Calculated properties

## aqueous reaction H3PO4 + Sn(OH)3(OSnF2(OH)) → SnF2(OH)(OP(O)(OH)2) + Sn(OH)4, un-ionized molecules at 1 M in pure water, without explicit solvation
PBE0-D3(BJ)/SMD//B3LYP-D4 results
remark: checked against only a few measurements
ΔG at 25 °C: -6.6 kJ mol⁻¹